Simulation summary

ωB97X-D3(BJ) gives the gas-phase insertion reaction of SiCl2 with NbI5 giving Nb(SiCl2I)I4 (remark: the bond is only partly broken in the product) a ΔS_rxn at 298 K and 1 bar of -185.6 J/(mol K) and a zero-point energy difference (products minus reactants) of 6.4 kJ/mol.

ωB97X-D3(BJ) predicts that the reaction of MoO2I2 with SiH4 to form MoO2(SiH3)I and HI in the gas phase (remark: a species has a lower, rearranged form) has a ΔS_rxn at 298 K and 1 bar of 21.0 J/(mol K) and a zero-point energy difference (products minus reactants) of -5.6 kJ/mol.